Computed values

crystal; system; theory; remark; result
non-crystalline Ga-Zn oxide of metal composition Ga:Zn = 5:1; "Ga atom (bonded to 4 O; 1.81 Å from the defect) at an O vacancy (charge +2; the missing O was bonded to 2 Ga and 1 Zn; nearest metals Ga at 1.8 Å, Zn at 2.4 Å, Ga at 2.5 Å, Ga at 3.2 Å and Ga at 3.5 Å)"; LAK on r²SCAN geometries; "such values missed their lab check; a learned potential made the glass"; nuclear quadrupole coupling constant C_Q of ⁷¹Ga -27.7 MHz
amorphous Ga-Zn oxide (Ga:Zn = 1:1); "Ga atom (with a share of the trapped electrons; neighbours O at 1.88 and 1.92 Å; H at 1.65 Å; nearest metal Ga at 2.52 Å; 1.15 Å from the defect) at an O vacancy holding one H (charge -1; as H on metal; the missing O was bonded to 2 Ga and 1 Zn; nearest metals Ga at 1.2 Å, Ga at 1.7 Å, Zn at 2.7 Å, Ga at 3.5 Å and Zn at 3.6 Å)"; HSE06 on r²SCAN geometries; "such values missed their lab check; a learned potential made the glass; metals trap two of the electrons"; "nuclear quadrupole coupling constant C_Q of ⁷¹Ga -22.0 MHz; electric-field-gradient (EFG) asymmetry η 0.52"
amorphous Ga-Zn oxide (Ga:Zn = 2:1); "Ga atom (bonded to 4 O; 2.76 Å from the defect) at an O vacancy holding one H (charge +1; as H on metal; the missing O was bonded to 3 Ga; nearest metals Ga at 1.8 Å, Ga at 1.9 Å, Ga at 2.8 Å, Ga at 3.5 Å and Ga at 3.7 Å)"; r2SCAN; "such values missed their lab check; a learned potential made the glass; includes a lasting rearrangement of the glass"; "nuclear quadrupole coupling constant C_Q of ⁷¹Ga 14.4 MHz; electric-field-gradient (EFG) asymmetry η 0.51"
amorphous Ga2O3; "Ga atom (bonded to 4 O; 2.92 Å from the defect) at interstitial H (charge -1; as H on metal; nearest metals Ga at 1.5 Å, Ga at 2.2 Å, Ga at 2.7 Å, Ga at 2.8 Å and Ga at 2.9 Å)"; HSE06 on r²SCAN geometries; "such values missed their lab check; a learned potential made the glass; usually not the lowest form at this charge"; nuclear quadrupole coupling constant C_Q of ⁷¹Ga 40.0 MHz
non-crystalline In-Ga oxide of metal composition In:Ga = 1:5; "Ga atom (bonded to 4 O; 3.55 Å from the defect) at an O vacancy (charge +2; the missing O was bonded to 3 Ga; nearest metals Ga at 2.1 Å, Ga at 2.4 Å, Ga at 3.0 Å, Ga at 3.1 Å and Ga at 3.6 Å)"; r2SCAN; "such values missed their lab check; a learned potential made the glass; includes a lasting rearrangement of the glass"; "nuclear quadrupole coupling constant C_Q of ⁷¹Ga 28.5 MHz; electric-field-gradient (EFG) asymmetry η 0.59"
amorphous multicomponent oxide with In, Ga and Zn cations in a mole ratio of 1:4:1; "Ga atom (bonded to 4 O; 3.96 Å from the defect) at an O vacancy (charge 0; the missing O was bonded to 2 Ga and 1 Zn; nearest metals Ga at 1.5 Å, Ga at 1.6 Å, Zn at 2.7 Å, Ga at 3.0 Å and Ga at 3.5 Å)"; r2SCAN; "such values missed their lab check; a learned potential made the glass"; "nuclear quadrupole coupling constant C_Q of ⁷¹Ga 15.6 MHz; electric-field-gradient (EFG) asymmetry η 0.70"
non-crystalline Ga-Zn oxide of metal composition Ga:Zn = 1:2; "Ga atom (bonded to 4 O; 3.44 Å from the defect) at interstitial H (charge -1; as a hydroxyl; nearest metals Zn at 2.4 Å, Zn at 2.5 Å, Zn at 2.6 Å, Zn at 2.6 Å and Ga at 3.2 Å)"; HSE06 on r²SCAN geometries; "such values missed their lab check; a learned potential made the glass; metals trap two of the electrons, and in HSE06 such forms are almost never as stable as charge +1; includes a lasting rearrangement of the glass"; nuclear quadrupole coupling constant C_Q of ⁷¹Ga 19.7 MHz